1. gaseous MoSF4, name: tetrafluorosulfidomolybdenum: ωB97M-V//ωB97X-D3(BJ) S 3p character of the vertically ionized orbital 66 %, F 2p character of the vertically ionized orbital 16 %, Mo 4d character of the vertically ionized orbital 15 %, √⟨r²⟩ of the orbital emptied upon vertical ionization 1.6 Å
2. InGaZnO4 (space group P2/m), Al on Ga's site next to interstitial O, Ga and Zn ordered in rows, charge +1, spin 1/2, about Cs symmetry, nucleus: O with 1 Zn at 2.00 Å and 3 In at 2.15 to 2.18 Å, 3.77 Å from the atom with the most spin, mean of 2 alike: r²SCAN on HSE06 geometries (remark: in a test radical the isotropic part was over 25% off the all-electron value) ¹⁷O isotropic hyperfine coupling constant -7.03 MHz, anisotropic ¹⁷O hyperfine coupling constant b (A∥ = a + 2b) -7.08 MHz
3. Cl-covered Ru(0001) (1.0 Cl atoms per nm² on the terrace), etch step *RuO2 + *Cl → RuO2Cl(g) (the Ru is an adatom, and takes Cl from the terrace), 1.01 nm² slab cell: RPBE//r²SCAN+rVV10 (remark: not checked against measurements) energy change to the adsorbed product in its lowest-energy binding mode found 0.42 eV
4. the gas-phase oxidative addition Co(CO)2(NO) + H2O → CoH(OH)(CO)2(NO): PW6B95-D3(BJ)//ωB97X-D3(BJ) (remark: the same calculation in ωB97M-V missed its lab check on activation energies; spin-contaminated) H(TS) − H(separated reactants) at 298 K on the singlet (S = 0) surface 147.4 kJ mol⁻¹
5. amorphous Ta2O5 with 4.7 OH per nm², reaction [C5H7O2]* + Ru(EtCp)2 → EtCp* + [C5H7O2]Ru(EtCp)* (Ru(EtCp)2 = bis(ethylcyclopentadienyl)ruthenium) at a full inhibitor layer of acetylacetone (enol) (bound by Hacac + OH* → C5H7O2* + H2O; 3.1 per nm²), 1.27 nm² cell: rev-vdW-DF2//r²SCAN+rVV10 (remark: not checked against measurements; one patch of a glass that a learned potential made; the slab has a lower form) reaction energy to the adsorbed products, relative to the separated reactants 2.67 eV
6. NH3-covered Si-terminated CoSi2(111), slab cell with a surface area of 1.12 nm²: r²SCAN+rVV10//rev-vdW-DF2 (remark: not checked against measurements) average adsorption energy per adsorbate at a coverage of 0.9 nm⁻² (negative if bound) -1.08 eV, average adsorption energy per adsorbate at a coverage of 3.6 nm⁻² (negative if bound) -0.65 eV
7. gas-phase ion-pair formation e⁻ + In(OEt) → In⁺ + OEt⁻ + e⁻: B2GP-PLYP-D3(BJ)//ωB97X-D3(BJ) (remark: not checked against measurements) 0 K thermochemical threshold energy 7.61 eV
8. gaseous Sn(NMe2)4, name: tetrakis(dimethylamido)tin (TDMASn): ωB97M-V//ωB97X-D3(BJ) N 2p character of the added electron's orbital in the geometry-optimised anion 34 %, Sn 5p character of the added electron's orbital in the geometry-optimised anion 28 %, Sn 5s character of the added electron's orbital in the geometry-optimised anion 20 %, H 1s character of the added electron's orbital in the geometry-optimised anion 5 %, C 2p character of the added electron's orbital in the geometry-optimised anion 4 %, residual weight of the relaxed anion's extra-electron orbital after projecting out the occupied free-atom shells 5 %